Calculated properties

## Ga in place of one Ti atom 4.0 Å below the Al-terminated Al3Ti(110) surface
RPBE on rescaled rev-vdW-DF2 geometries results
remark: the same calculation in rev-vdW-DF2 missed its lab check on pure metals
reaction energy of Ga-for-Ti substitution by GaH3 gas, with 3/2 H2(g) and solid Ti as by-products: 0.56 eV

## clean Mo(110), Sn atom (bonded to 4 N, and to 2 Mo of the surface) of intact adsorbed Sn(NMe2)4, adsorbed at a surface density of 0.89 × 10¹⁴ per cm²
RPBE ΔSCF on r2SCAN+rVV10 geometries results
remark: its lab check passed, but had no case like this; its calibration, in a metal, may not carry over; at best metastable, as a reacted form is lower
Sn 3d5/2 core-level binding energy relative to E_F (calibrated against one experimental peak): 485.43 eV

## InAs (F-43m) at 6.25% Si occupancy of the As site (1.1×10²¹ Si atoms per cm³), periodically arranged neutral impurities, cell dimensions from r2SCAN+rVV10 for the undoped crystal, no spin-orbit interaction
HSE06 on r2SCAN geometries results
remark: this method missed its lab check
Burstein–Moss shift ΔE_BM (undoped host, rigid bands, same hole concentration): 0.592 eV
rigid-band optical mass of the undoped host at the same hole density: 0.477 m_e
unscreened ħω_p (undoped host, rigid bands, same hole concentration): 1.79 eV

## Ir(111) slab, initially bare, with N surface coverage of 1.3 atoms per square nanometre, A = 0.76 nm² per surface cell
rev-vdW-DF2//r2SCAN+rVV10 results
remark: r2SCAN+rVV10 missed its lab check on level shifts
Φ: 5.78 eV
work-function difference, modified minus unmodified surface: 0.02 eV

## amorphous In-Ga oxide (In:Ga = 1:2), In atom (bonded to 5 O; 3.64 Å from the defect) at an O vacancy holding one H (charge +1; as H on metal; the missing O was bonded to 4 In; nearest metals In at 2.1 Å, In at 2.2 Å, In at 2.3 Å, Ga at 3.3 Å and In at 3.6 Å)
LAK on r2SCAN geometries results
remark: such values missed their lab check, which had only other elements; a learned potential made the glass
indium-115 quadrupolar coupling C_Q: 114 MHz

## alpha-SnO [P4/nmm], Na on Sn's site, with the pure elements as reservoirs
DFT-HSE06 results
remark: an unsure finite-size correction; not checked against measurements
formation energy (E_F = E_g/2): -1.23 eV
equilibrium charge state for a mid-gap Fermi level: -1 e
formation energy at the VBM for charge state -1: -1.05 eV

## HfZrO4 [Pc], Ga on Hf's site next to a vacancy of O, an ordered alloy, in its lowest form at each charge
DFT-r2SCAN results
remark: not checked against measurements
defect relaxation volume in charge state -1 at E_F = E_VBM: 1.1 Å³
charge-state -1 relaxation volume, Fermi level pinned to the conduction band edge: -1.0 Å³
gradient of formation energy against tensile biaxial strain, (001) plane, charge -1, p-type limit (E_F at VBM): 32 meV/%
dE_f/dε (uniaxial stress ∥ [100], tensile ε > 0, q = -1, E_F = E_VBM): 10 meV/%

## the gas-phase silylation SnCl4 + SiH2Cl2 → Sn(SiHCl2)Cl3 + HCl
transition-state theory with Eckart tunneling on CCSD(T)//ωB97X-D3(BJ) results
remark: not checked against measurements; its basis overbinds saddles with such heavy atoms, so the barrier is probably too low
log10 k_HPL at 100 °C (k in cm³/molecule/s): -44.4
log10 k_HPL at 200 °C (k in cm³/molecule/s): -38.1
log10 k_HPL at 300 °C (k in cm³/molecule/s): -33.9
log10 k_HPL at 400 °C (k in cm³/molecule/s): -30.9

## an isolated pair of neutral Ne and Zn atoms, lowest electronic state found, the interaction energy over the bare nuclei's repulsion
scalar-relativistic r2SCAN results
remark: not checked against measurements
screening function φ(1.6 Å): 0.00125
screening function φ(1.8 Å): 0.000702
screening function φ(2 Å): 0.000413
screening function φ(2.2 Å): 0.000247
screening function φ(2.4 Å): 0.000146
screening function φ(2.6 Å): 8.45e-05

## hydroxylated monoclinic HfO2(-111), with 2.3 terminal OH and 2.3 bridging OH per nm², C atom (bonded to N and 2 C; C-N 1.36 Å, C-C 1.40 to 1.41 Å) of intact adsorbed benzotriazole, coverage 0.76 per nm²
r2SCAN+rVV10 results
height h above the top non-H atom of the adsorbate-free slab: 2.7 angstrom

## gas-phase dissociative ionization e⁻ + BCl(OEt) → BCl + OEt⁺ (rearranged) + 2 e⁻
B2GP-PLYP-D3(BJ)//ωB97X-D3(BJ) results
remark: not checked against measurements
0 K thermochemical threshold energy: 10.54 eV

## Si-Si bond cleavage in Si(SiH3)(OH)2-SiH3 (a cluster model of silicon) by H2F3⁻ in aqueous solution, microsolvated by 3 extra waters, 1 mol/L etchant, associative route
LC-ωPBE-D3(BJ)/SMD//B3LYP-D4 results
remark: this method missed its lab check
effective activation Gibbs energy at 25 °C (maximum rise above the lowest preceding minimum, reactants included): 72.3 kJ/mol
log10 of the Eyring rate constant per bond (s⁻¹) at 25 °C and 1 M etchant: 0.1

## β-Si3N4, interstitial As atom, charge state +2, 1 unpaired electron
DFT-PBEsol results
remark: rough, as an atom is too loosely held to be harmonic
As–N stretching force constant for the 6 nearest N neighbors: -1.0 eV/Å²

## surface reaction CCH2CH2CH(O)CHC_ads → CCH2CHCH(O)CHC_ads + H_ads on single-crystal Ru(0001)
harmonic transition-state theory on optB88-vdW//rev-vdW-DF2 results
remark: the same calculation in rev-vdW-DF2 missed its lab check on barriers
log10(k_1/s⁻¹), forward step, T = 200 °C: 2.7
log10(k_1/s⁻¹), forward step, T = 300 °C: 4.6
log10(k_1/s⁻¹), forward step, T = 400 °C: 6.0
log10(k_rev/s⁻¹) at 300 °C, per site at unit coverages: 7.1

## Ti [P63/mmc], randomly placed interstitial B atoms, 12.0 per 100 lattice sites
r2SCAN on PBEsol geometries results
remark: the lattice partly rebuilt itself on relaxing; a cell changed shape, which a film might not allow
Fermi-level DOS per atom: 1.0 states/(eV atom)

## gaseous GeH2(NH2)2, name: diaminogermane
r2SCAN-D4//ωB97X-D3(BJ) results
remark: not checked against measurements
ionization energy without geometry relaxation: 9.10 eV
AIE: 8.32 eV

## bare TiN(100), reaction [C2H5O]* + HfCl4 → Cl* + [C2H5O]HfCl3 at a full inhibitor layer of ethanol (bound by EtOH → C2H5O* + ½ H2; 6.7 per nm²), less one molecule per cell,, 1.78 nm² cell
optB88-vdW//r2SCAN+rVV10 results
remark: not checked against measurements; in the adsorbed product the ligand only bridges to the surface
reaction energy from the separated reactants to the adsorbed products: -1.30 eV

## HF adsorbed on a bare amorphous InGaZnO4 slab, non-dissociative adsorption, θ = 0.86 nm⁻²
ωB97M-V//r2SCAN+rVV10 results
remark: not checked against measurements; one small patch, and a learned potential made the glass; at best metastable, as a reacted form is lower in r2SCAN+rVV10
adsorption energy E_ads (negative = exothermic): -0.77 eV

## a rearranged form of amorphous Al2O3 with OH, after replacing 5.4 OH per nm² by F, 1.11 nm² cell
r2SCAN+rVV10 results
remark: a rebuilt layer, which a real surface needn't reach; one patch of a glass that a learned potential made
back bonds broken per computational cell: 1

## regular Al-O bonding site near the all-amorphous interface of HfO2 on Al2O3, 0.3 Å into the amorphous Al2O3 from interface 2, total charge 0, reaction: among the atoms of Al-O + H2, a step that breaks H-H and forms Hf-H, Hf-H and O-H
DFT-HSE06 results
remark: one path at one site in one model; a more direct path may be much lower; not checked against measurements
ΔE_TS vs. neutral site + H2(g): 2.02 eV

## HfO2 with the monoclinic P21/c structure and dual cation substitution by Sc (6.25%) and Nb (6.25%), fully relaxed, single Hf28Sc2Nb2O64 SQS
r2SCAN+rVV10 results
remark: not checked against measurements
mean high-frequency relative permittivity: 4.70

## C_O in the Mo(110)/a-SiO2/Mo(110) stack with 1.8 excess O per nm², mixed Mo/Si site (2 Mo, 1 Si), 1.4 Å from the electrode's outermost plane at interface 1, 8.9×10¹³ cm⁻²
DFT-HSE06 results
remark: one site in one model; includes a wider rearrangement of the stack; not checked against measurements
formation energy E_form at the metal electrode's Fermi level (chemical potentials from graphite and the O2 molecule): 3.43 eV

## fluorine-passivated β-Ga2O3(010) with 11.6 fluorine atoms per nm², reaction Ga(Me2amd)* + F* + H(Me2amd)(g) → Ga(Me2amd)2* + HF(g) (Me2amd = N,N'-dimethylacetamidinate) at a top Ga atom (originally bonded to 3 F and 2 O), A = 1.37 nm² per surface cell
r2SCAN+rVV10 results
remark: not checked against measurements; a state may be metastable; the surface is metastable, as it has a lower form
reaction energy of ligand uptake: 0.29 eV

## one rhenium atom on a free-standing graphene sheet with a 21.8° tilt boundary of 5- and 7-membered carbon rings
RPBE on r2SCAN+rVV10 geometries results
remark: the same calculation in r2SCAN+rVV10 missed its lab check
energy of the most strongly bound site measured from the adatom state on the pristine sheet: -0.44 eV
E_TS for penetration vs. adatom on the pristine sheet: 2.01 eV

## TiSi2 [Cmcm, orthorhombic], substitutional N (N_Si) in the off-centre configuration, Si (4c), 1NN: Si, 2.51 Å
DFT-r2SCAN results
remark: not checked against measurements
ΔE_f relative to the most stable N site (Ti-rich limit set by E_f = 0 for a native defect): 0.94 eV
ΔE_f relative to the most stable N site (Si-rich limit set by E_f = 0 for a native defect): 2.47 eV
formation energy relative to the most stable N site, at the midpoint of the chemical potential range: 0.94 eV

## H-terminated Si(110) except at the reaction site, reaction AsH3(g) → AsH2* + H* (dissociative adsorption) at two bonded surface atoms (bare Si and bare Si), lateral cell area of 1.25 nm²
transition-state theory on r2SCAN+rVV10 results
remark: this method missed its lab check on barriers
log10 of the surface reaction rate constant in s⁻¹, starting from the adsorbed state, at 1000 °C: 11.5

## amorphous SiO2 with 4.1 OH per nm², reaction O-H* + Ru(chd)(CO)3 → O-Ru(CO)3(chd·H)* (Ru(chd)(CO)3 = tricarbonyl(1,3-cyclohexadiene)ruthenium), 1.45 nm² cell
r2SCAN+rVV10 results
remark: not checked against measurements; one patch of a glass that a learned potential made; the slab has a lower form
reaction energy from the separated reactants to the adsorbed products: -0.69 eV

## vacancy-compensated Sr-doped ZrO2 in the antipolar Pbca structure, 3.12% Sr on cation sites, 1.56% V_O on O sites, polar-phase (111) in-plane lattice, ε_∥ = +3%, this phase in its lowest-energy epitaxial orientation, single quasirandom Zr31SrO63 supercell
r2SCAN+rVV10 results
Bader charge of Sr (average): 1.61 e
Bader charge of Zr (average): 2.69 e
Bader charge of O (average): -1.35 e

## a-InGaZnO (In:Ga:Zn = 1:1:4), O atom (bonded to 2 In and 2 Zn; 2.76 Å from the defect) at interstitial H (charge +1; as a hydroxyl; nearest metals Ga at 2.5 Å, Zn at 2.5 Å, Zn at 2.6 Å, Zn at 2.7 Å and In at 2.8 Å)
HSE06 on r2SCAN geometries results
remark: such values missed their lab check; a learned potential made the glass; the sign means little, as η is near 1
C_Q(¹⁷O): -3.06 MHz

## AlH(Me-amd)* decomposition to AlH* and Me-amd* over Al/Co-terminated CoAl(110), Me-amd: N,N'-dimethylacetamidinate
r2SCAN+rVV10//rev-vdW-DF2 results
remark: this method puts whole depositions too far uphill; the slab's lower magnetic state isn't used
energy change of the surface reaction, each species adsorbed on its own: 0.78 eV

## La in place of Hf paired with a vacancy of O at the head-to-tail 90° domain wall on (011) in polar orthorhombic (Pca21) Hf0.5Zr0.5O2, a twin that exchanges b and c, by the operation (a,c,b), cations ordered in planes that alternate along a, charge +1, defect at (0, 0, 0) and (0.25, -0.25, -0.25) of the non-polar parent's cell, 3-fold O site, one defect per 75 Å² of wall
r2SCAN on r2SCAN+rVV10 geometries results
remark: not checked against measurements; the periodic cell distorts the wall's potential step; the wall slides freely from some places; uncorrected for its images' field, which can attract the wall
defect binding energy at the domain wall, where positive values favor binding: 0.569 eV

## substitutional Ge at a site 1.2 Å below the Cu(110) surface
RPBE on rescaled rev-vdW-DF2 geometries results
remark: the same calculation in rev-vdW-DF2 missed its lab check on pure metals
energy to replace one copper atom with germanium using the elemental solids as reservoirs: -0.14 eV
impurity segregation energy, E(this site) − E(same site type 3.7 Å deep): -0.21 eV